When a 2D sheet of Ga2In4TeSe5 (space group No. 8) (1 layer) is calculated with HSE06@PBE, the ionization energy is 5.93 eV.
When the ordered Sn0.25Si0.75(010) surface (space group No. 42) (19.2 Å film, hydrogen-capped) is calculated with PBE, the ionization energy is 4.31 eV.